Calculations on Mg4ZnGa (P4/mmm) with r2SCAN meta-GGA yield a lattice constant a of 3.245 Å, a unit cell dimension c of 11.16 Å, a volumetric mass density of 3.281 g/cc and an avg. NN distance rNN of 2.857 Å.
With r2SCAN meta-GGA, we obtain for Ba4PI5 (C2/m) a lattice constant a of 21.45 Å, a b-axis length of 4.926 Å, a unit cell dimension c of 9.596 Å, a volumetric mass density of 4.148 g/cc, an avg. NN distance rNN of 3.374 Å and a β (conventional cell) of 106.4 degrees.
With r2SCAN meta-GGA, we obtain for Ag2Cu (P4/mmm) a lattice constant a of 2.823 Å, a unit cell dimension c of 11.56 Å, a volumetric mass density of 10.06 g/cc and an avg. NN distance rNN of 2.720 Å.
Calculations on SrCaY2Au4Zn4 (C2/m) (-1.2% biaxial strain parallel to (001)) with r2SCAN meta-GGA yield a lattice constant a of 16.78 Å, a b-axis length of 4.466 Å, a unit cell dimension c of 7.859 Å, a volumetric mass density of 8.541 g/cc, an avg. NN distance rNN of 2.786 Å and a shortest center-to-vertex distance in the Zn coordination polyhedron of 2.592 Å.
Calculations on β-Ga2O3 (C2/m) (-2% biaxial strain parallel to (001)) with r2SCAN meta-GGA yield a lattice constant a of 12.01 Å, a b-axis length of 2.978 Å, a unit cell dimension c of 5.883 Å, a volumetric mass density of 6.087 g/cc, an avg. NN distance rNN of 1.851 Å and a shortest center-to-vertex distance in the O coordination polyhedron of 1.824 Å. As measured, Ga2O3 (C2/m) has a = 4.982, c = 13.433 Å (298 K, on the paper's own axes). As measured, unstrained Ga2O3 (β, C2/m) has a density of 5.88 g/cm³ (X-ray density).
With HSE06 hybrid DFT, we obtain for Sr2AgAuO4 (C2/m) a lattice constant a of 7.048 Å, a b-axis length of 9.853 Å, a unit cell dimension c of 3.609 Å, a volumetric mass density of 7.211 g/cc, an avg. NN distance rNN of 2.146 Å and a β (conventional cell) of 90.75 degrees.
Calculations on PtGaSi (P4/nmm) with r2SCAN meta-GGA yield a lattice constant a of 4.100 Å, a unit cell dimension c of 5.931 Å, a volumetric mass density of 9.755 g/cc and an avg. NN distance rNN of 2.503 Å.
Calculations on 15R-ZnS (uniaxial strain ε = -3% along [1-100]) with r2SCAN meta-GGA yield a lattice constant a of 3.734 Å, a unit cell dimension c of 47.03 Å, a volumetric mass density of 4.184 g/cc, an avg. NN distance rNN of 2.315 Å, a shortest center-to-vertex distance in the S coordination polyhedron of 2.315 Å and a longest S bond length in the first coordination shell of 2.333 Å. In experiments on unstrained ZnS (15R, R3m), a = 3.82, c = 46.8 Å (hexagonal axes). In experiments on unstrained ZnS (phase not stated), the density is 4.09 g/cm³ (Irtran 2).